Simulation summary

Task: estimate the HSE06 result for a missing O atom complexed with a missing Sr atom in tetragonal STO (I4/mcm) (charge +1, spin 1/2, on the O site with 4 Sr and 2 Ti at a mean 2.49 Å, about C1 symmetry, nucleus: Sr with 11 O at 2.58 to 2.82 Å, 2.58 Å from the atom with the most spin) (remark: this charge is never the stable one; some of the distortion may be the host's own; the isotropic part lacks core polarization).
Answer: isotropic ⁸⁷Sr hyperfine coupling a 6.28 MHz and axial ⁸⁷Sr hyperfine coupling b (A∥ = a + 2b) -0.46 MHz